First-principles data

La2MgGe2 in P4/mbm
functional: r2SCAN
magnetization M: 0.00 μB per atom

RbFeTe2 in C2/m
functional: r²SCAN+rVV10
magnetization M: 0.00 μB per atom

CsBa4Au3Sb2 in R3m
functional: r²SCAN+rVV10
magnetization M: 0.00 μB per atom

Cs2KCd3P3 in P-62m
functional: r2SCAN
magnetization M: 0.00 μB per atom

Sb2S3 in Pnn2
functional: r2SCAN
magnetization M: 0.00 μB per atom

MgNbF7 in Imma
functional: r2SCAN
magnetization M: 0.00 μB per atom

Li7Mg3Si2 in P-3m1
functional: HSE06
magnetization M: 0.00 μB per atom

LiH in P63/mmc
functional: PBE
magnetization M: 0.00 μB per atom

LaGdO2Cl2 in P4mm
functional: r2SCAN
magnetization M: 0.00 μB per atom

Ba3SiO in Pnma
functional: r²SCAN+rVV10
magnetization M: 0.00 μB per atom

NaLi2SrH6 in Fm-3m
functional: r2SCAN
magnetization M: 0.00 μB per atom

ordered ScIn0.5Ga0.5 in P4/mmm
functional: r2SCAN
magnetization M: 0.00 μB per atom

Mn2TlSbTe in P3m1
functional: r2SCAN
magnetization M: 0.00 μB per atom

Tl2CdGeS4 in I-42m
functional: r²SCAN+rVV10
magnetization M: 0.00 μB per atom

SrTiO3 (strontium titanate) in R-3
functional: r²SCAN+rVV10
magnetization M: 0.00 μB per atom

Fe6NiAs in I4/mmm
functional: r2SCAN
magnetization M: 2.18 μB per atom

Ac2Ir2In in C2/c
functional: r2SCAN
magnetization M: 0.00 μB per atom

RhPd8Pb in P4/m
functional: PBE
magnetization M: 0.00 μB per atom

GdIr5 in P6/mmm
functional: r2SCAN
magnetization M: 1.15 μB per atom

Rb2FeF5 in Pnma
functional: r²SCAN+U
magnetization M: 0.00 μB per atom

TiTa2Be2 in P4/mbm
functional: r2SCAN
magnetization M: 0.00 μB per atom

TlGeI3 in R3c
functional: r2SCAN
magnetization M: 0.00 μB per atom

matlockite-type strontium fluorobromide
functional: PBE
magnetization M: 0.00 μB per atom

LaSbTe in Pnma
functional: r²SCAN+rVV10
magnetization M: 0.00 μB per atom